Formula; Symmetry; System; Theory; Remark; Result
Ga-Zn-O in the amorphous phase (Ga:Zn at. ratio 1:5); -; "O atom (neighbours Ga at 1.81 Å (which has 4 O), Zn at 1.95 Å (4 O), Zn at 1.95 Å (4 O); 3.18 Å from the defect) at an O vacancy holding one H (charge +1; as H on metal; the missing O was bonded to 1 Ga and 3 Zn; nearest metals Zn at 1.7 Å, Zn at 2.1 Å, Zn at 2.2 Å, Ga at 3.0 Å and Zn at 3.4 Å)"; HSE06 ΔSCF on r2SCAN geometries; "not checked against measurements; a learned potential made the glass; without the cell's charged background, about 0.2 eV higher per unit of positive charge"; O 1s chemical shift in binding energy, referenced to the average of all O sites in the defect-free film -0.39 eV
o-Hf0.5Zr0.5O2(100) on a-Al2O3; -; "added O atom (bonded to 1 O at 1.45 Å and 1 Al at 1.81 Å with an angle of 96°; 4.1 Å into the amorphous Al2O3 from the interface) at interstitial O (charge 0; 4.1 Å into the amorphous Al2O3 from the interface) in a stack"; r2SCAN ΔSCF on HSE06 geometries; "atoms' shifts narrowly missed their lab check; one small model of the interface; the alloy is an ordered stand-in; a lower structure may be missing; includes this model's interface dipole"; ΔBE O 1s vs. the mean reference line in pristine orthorhombic Hf0.5Zr0.5O2 2.29 eV
amorphous In-Ga oxide (In:Ga = 1:2); -; "O atom (of a hydroxyl; neighbours Ga at 1.86 Å (which has 4 O), Ga at 1.90 Å (4 O); H at 0.999 Å; 1.0 Å from the defect) at interstitial H (charge -1; as a hydroxyl; nearest metals Ga at 2.4 Å, Ga at 2.5 Å, Ga at 2.5 Å, In at 2.9 Å and Ga at 3.2 Å)"; LAK ΔSCF on r2SCAN geometries; "a learned potential made the glass; metals trap two of the electrons, and in HSE06 such forms are almost never as stable as charge +1; without the cell's charged background, about 0.2 eV higher per unit of positive charge"; O 1s chemical shift in binding energy, referenced to the average of all O sites in the defect-free film 0.82 eV
In-Ga-O in the amorphous phase (In:Ga at. ratio 1:5); -; "O atom (neighbours Ga at 1.90 Å (which has 4 O), Ga at 1.93 Å (4 O), Ga at 1.97 Å (4 O); 1.5 Å from the defect) at an O vacancy (charge +2; the missing O was bonded to 3 Ga; nearest metals Ga at 1.4 Å, Ga at 2.2 Å, Ga at 2.4 Å, Ga at 3.4 Å and Ga at 3.5 Å)"; HSE06 ΔSCF on r2SCAN geometries; "not checked against measurements; a learned potential made the glass; the structure isn't a minimum in HSE06; includes a lasting rearrangement of the glass; without the cell's charged background, about 0.2 eV higher per unit of positive charge"; O 1s chemical shift in binding energy, referenced to the average of all O sites in the defect-free film 0.82 eV
Ga-Zn-O in the amorphous phase (Ga:Zn at. ratio 1:2); -; "O atom (neighbours Ga at 1.87 Å (which has 4 O), Zn at 1.90 Å (4 O), Zn at 2.03 Å (4 O); 3.64 Å from the defect) at an O vacancy (charge 0; the missing O was bonded to 1 Ga and 2 Zn; nearest metals Zn at 1.3 Å, Ga at 1.6 Å, Zn at 2.2 Å, Zn at 3.4 Å and Ga at 3.4 Å)"; r2SCAN ΔSCF; "not checked against measurements; a learned potential made the glass"; O 1s chemical shift in binding energy, referenced to the average of all O sites in the defect-free film -0.69 eV
SiO2 on the polar planes of GaN; -; "added O atom (bonded to 4 Ga at 1.98 to 2.22 Å; 1.4 Å into the GaN from the interface at the Ga face (0001) of GaN) at an N vacancy with added O (charge 0; spin moment 1 μB; 1.4 Å into the GaN from the interface at the Ga face (0001) of GaN) in a stack"; PBEsol ΔSCF on HSE06 geometries; "atoms' shifts narrowly missed their lab check; one small model of the interface; the mean of any spin-split line; includes this model's interface dipole"; O 1s XPS peak shift toward higher binding energy from the average position inside the amorphous SiO2 before the defect is introduced -0.23 eV
Ga-Zn-O in the amorphous phase (Ga:Zn at. ratio 1:1); -; "O atom (neighbours Ga at 1.84 Å (which has 4 O), Ga at 1.93 Å (5 O), Zn at 2.02 Å (4 O); 2.47 Å from the defect) at an O vacancy with one H 2.4 Å away (charge -1; as H on metal; the missing O was bonded to 1 Ga and 2 Zn; the metals nearest to the vacant site are Ga at 1.4 Å, Zn at 1.6 Å, Zn at 1.7 Å, Ga at 3.3 Å and Ga at 3.4 Å)"; LAK ΔSCF on r2SCAN geometries; "not checked against measurements; a learned potential made the glass; metals trap two of the electrons; without the cell's charged background, about 0.2 eV higher per unit of positive charge"; O 1s chemical shift in binding energy, referenced to the average of all O sites in the defect-free film -0.77 eV
In-Zn-O in the amorphous phase (In:Zn at. ratio 1:5); -; O atom (neighbours Zn at 1.95 Å (which has 4 O), Zn at 1.96 Å (4 O), Zn at 1.96 Å (4 O), Zn at 2.01 Å (4 O)), defect-free, quenched sample 4; r2SCAN ΔSCF; "not checked against measurements; a learned potential made the glass"; O 1s chemical shift in binding energy, referenced to the average of all O sites in the defect-free film 0.21 eV
SiO2 on 3C-SiC(001); -; "O atom (bonded to 2 Si at 1.61 Å with an angle of 139°; 5.4 Å into the amorphous SiO2 from the interface) in a stack"; PBEsol ΔSCF on HSE06 geometries; "atoms' shifts narrowly missed their lab check; one small model of the interface"; "core-level shift (CLS) of O 1s from its mean binding energy at interior sites of the amorphous SiO2 -0.16 eV; initial-state O 1s CLS (vs. a-SiO2 interior average) -0.15 eV; O 1s binding-energy shift due to final-state effects (reference: average line inside the amorphous SiO2 film) -0.01 eV"
HfZrO4; Pc; La on Zr's site next to interstitial H, polar orthorhombic phase, Hf and Zr in alternate (001) planes, charge 0, atom: O with 1 H at 0.97 Å, 1 Zr at 2.13 Å, 1 Hf at 2.24 Å and 1 La at 2.47 Å, 1.0 Å from the defect; PBEsol ΔSCF on r2SCAN geometries; such values missed their lab check; "O 1s BE shift referenced to the same crystallographic site in the pristine host 2.03 eV; O 1s binding energy minus its site-averaged value in the defect-free lattice 1.80 eV"
In-Zn-O in the amorphous phase (In:Zn at. ratio 2:1); -; O atom (neighbours Zn at 2.12 Å (which has 4 O), In at 2.12 Å (6 O), In at 2.19 Å (6 O), In at 2.30 Å (6 O)), defect-free, quenched sample 6; LAK ΔSCF on r2SCAN geometries; "not checked against measurements; a learned potential made the glass"; O 1s chemical shift in binding energy, referenced to the average of all O sites in the defect-free film -0.24 eV
In-Ga-Zn oxide (amorphous, 1:2:1 metal atomic ratio); -; O atom (neighbours Ga at 1.82 Å (which has 4 O), Ga at 1.85 Å (4 O), Zn at 1.97 Å (4 O)), defect-free, quenched sample 5; LAK ΔSCF on r2SCAN geometries; "not checked against measurements; a learned potential made the glass"; O 1s chemical shift in binding energy, referenced to the average of all O sites in the defect-free film 0.01 eV